We ran DFT-HSE06 on a neutral Ga interstitial in GaBP₂ in Pm, monoclinic (24-atom supercell, elemental reference states) (remark: doubtful: it includes the strain energy of another functional's geometry) and found that its energy of formation is 4.83 eV.
When a neutral vanadium vacancy in ScV₂B₆ in P6/mmm, hexagonal (27-atom supercell, elemental reference states) is calculated with DFT-PBEsol, the energy of formation is 4.17 eV.